First-principles data

Within r2SCAN+rVV10 with HSE06 band edges, C on Te's site in rhombohedral Sb2Te3 [R-3m] (on the 6c site with 3 Sb neighbours at a mean 3.00 Å, with the pure elements as reservoirs) (remark: an unsure finite-size correction; not checked against measurements) is found to have a formation energy with the Fermi level at midgap of 3.64 eV and an equilibrium charge state for a mid-gap Fermi level of -2 e.

Within TASK on r2SCAN geometries, 3C-SiC (F-43m) with B on 3.7% of the Si sites (1.8×10²¹ cm⁻³) (periodic array of neutral dopants, at the undoped r2SCAN lattice, no spin-orbit coupling) (remark: the same calculation in HSE06 missed its lab check) is found to have a m*_opt (holes) of 0.680 m_e and an unscreened free-carrier plasma energy of 1.91 eV.

Within transition-state theory on rev-vdW-DF2//r2SCAN+rVV10, the reaction Ru(tmm)(CO)3 → Ru(tmm)(CO)2* + CO* (Ru(tmm)(CO)3 = tricarbonyl(trimethylenemethane)ruthenium) at a full inhibitor layer of butanal (bound by butanal → C4H7O* + ½ H2; 5.6 per nm²) on bare TiN(100) surface (1.78 nm² cell, gas at 10 Pa) (remark: not checked against measurements; a higher saddle may lie on the way; from a constrained structure, not a true saddle; its electronic state is in doubt; the inhibitors move aside, over an unknown barrier; the product can fall back, so it assumes a further step that takes 1 s; with estimated vibrations) is found to have a log10 of the net rate per site in s⁻¹ at 150 °C, for this reaction in the absence of competing ones of -29.4, a log10 of the net rate per site in s⁻¹ at 250 °C, for this reaction in the absence of competing ones of -24.4 and a log10 of the net rate per site in s⁻¹ at 350 °C, for this reaction in the absence of competing ones of -22.2.

atomic H adsorbed on Mo(110) precovered with 2.3 C6H6 per nm² (1.75 nm² cell) was studied in rev-vdW-DF2, where its q_Bader(ads) equals -0.47 e, its work function change upon adsorption, ΔΦ equals 0.01 eV and its maximum harmonic vibrational wavenumber of the adsorbate equals 1197 cm^-1.

Within RPBE ΔSCF on r2SCAN+rVV10 geometries, an S atom (bonded to 3 Rh of the surface) of reacted COS (split into CO (on Rh) and S (on Rh)) on adsorbate-free Rh(111) (coverage 1.01 per nm²) (remark: its lab check passed, but had no case like this; other products may be lower) is found to have an EB(S 2p3/2) (EF = 0, calibrated to one experimental line) of 161.66 eV.

Within r²SCAN, monoclinic (P21/c) HfO2 with Al on 12.5% of the cation sites and compensating vacancies on 3.12% of the O sites, with the dopants filling adjacent cation planes in turn, normal to the polar phase's b axis (stress-free, Hf28Al4O62 cell) (remark: not checked against measurements) is found to have an energy difference from the polar Pca2_1 phase, E − E(Pca2_1) of -60.2 meV per formula unit.

The reaction SiH3CH3(g) + H* → SiH2CH3* + H2(g) (exchange with a surface group; the two bonds swap partners) at a surface Si atom on 2×1-reconstructed silicon (001) surface passivated with hydrogen (2.36 nm² cell) was studied in r2SCAN+rVV10, where its Si-Si distance at the transition state (a bond that the reaction forms) equals 2.65 Å, its H-H distance at the transition state (a bond that the reaction forms) equals 1.13 Å, its Si-H distance at the transition state (a bond that the reaction breaks, shorter of two) equals 1.70 Å, its Si-H distance at the transition state (a bond that the reaction breaks, longer of two) equals 1.88 Å and its lower limit for the imaginary reaction-coordinate frequency of the activated complex equals 1339 cm^-1.

a freestanding Al₂O₃ thin film with (010) surfaces and 7 cation layers derived from the bulk θ structure (C2/m) (indexed on a 11.8 × 2.9 × 5.6 Å cell, bare) was studied in r2SCAN on r2SCAN+rVV10 geometries (remark: not checked against measurements; it may have no barrier to the lower form; only metastable), where its surface energy γ (mean of both faces) equals 2.15 J m-2, its energy relative to the bulk α (corundum, R-3c) phase equals 668.8 meV per cation and its absolute vacuum-level difference between the two surfaces equals 0.00 eV.

A gain peak (mostly the O-H stretch of hydrogen-bonded OH bonded to Si; the higher in wavenumber of 2 such) in the infrared difference spectrum (after less before, reacting groups only, field normal to the surface, 20 cm-1 line width) of the step O-H* + SiPh(OMe)3 → O-SiPh(OMe)2* + MeOH on α-cristobalite SiO₂(101) with a single-silanol density of 4.9 nm⁻² (1.6 nm² cell) was studied in r2SCAN+rVV10 (remark: such values missed their lab check in r2SCAN+rVV10; the product may have lower forms), where its harmonic frequency ω equals 3561 cm^-1.

Within HSE06, diffusion of interstitial K in HfO₂ (hafnium dioxide) [Pca2₁, orthorhombic] (path: the lowest for long-range travel along one line, charge +1) (remark: a rival form or path lies close; not checked against measurements) is found to have a migration volume ΔVm = ∂Em/∂P of 2.2 Å^3, a dE_m/dε for in-plane biaxial strain, (001) plane (ε > 0 in tension) of 69 meV/% and a strain sensitivity of the diffusion (migration) barrier, ∂Em/∂ε, uniaxial stress along [100], tension positive of 49 meV/%.

An O atom (bonded to 2 In, 1 Ga and 1 Zn; 3.32 Å from the defect) at interstitial H (charge -1; as a hydroxyl; nearest metals Ga at 2.5 Å, In at 2.6 Å, In at 2.9 Å, Ga at 2.9 Å and In at 3.0 Å) in amorphous InGaZnO4 of low density (5.24 g/cm³) was studied in LAK on r2SCAN geometries (remark: such values missed their lab check; a learned potential made the glass; metals trap two of the electrons, and in HSE06 such forms are almost never as stable as charge +1; includes a lasting rearrangement of the glass), where its C_Q(¹⁷O) equals 2.13 MHz.

Within RPBE//rev-vdW-DF2, the elementary step CCHCHCHCHCC* + * → CCHCHCCHCC* + H* on Ru(101̄5) is found to have a forward activation barrier from the adsorbed reactant of 0.95 eV.